## Li₄CoFeS₄ in P1
a learned potential, on a structure that the potential relaxed and DFT didn't results
V_MLIP (MLIP-relaxed geometry, not DFT-relaxed): 16.60 Å³/atom
energy of formation ΔE_f from a machine-learned interatomic potential at the geometry optimized with that potential rather than DFT: -1.062 eV per atom
ML-potential decomposition energy (negative if stable, structure relaxed by the potential and not by DFT): 73 meV per atom